Simulation summary

| crystal | space group | theory | result |
|---|---|---|---|
| Pd3TlH | Pm-3m | r2SCAN meta-GGA | single-axis rms displacement u_rms (Pd, 0 K) 0.039 Å; single-axis rms displacement u_rms (Tl, 0 K) 0.032 Å; single-axis rms displacement u_rms (H, 0 K) 0.202 Å |
| CrPSe4 | C2/m | r2SCAN+rVV10 | single-axis rms displacement u_rms (Cr, 298 K) 0.097 Å; single-axis rms displacement u_rms (P, 298 K) 0.099 Å; single-axis rms displacement u_rms (Se, 298 K) 0.111 Å |
| SrAgScSe2S | Cmcm | r2SCAN meta-GGA | mean Ag on-site force constant 81 N/m; mean Sr on-site force constant 55 N/m; mean Sc on-site force constant 78 N/m; mean Se on-site force constant 90 N/m; mean S on-site force constant 107 N/m |
| SrV2O2F8 | C2/m | r2SCAN+rVV10 | energy above hull (E_hull) 0.0 meV/atom; E_coh per atom 5.16 eV/atom; ρ_calc 3.36 g/cm³ |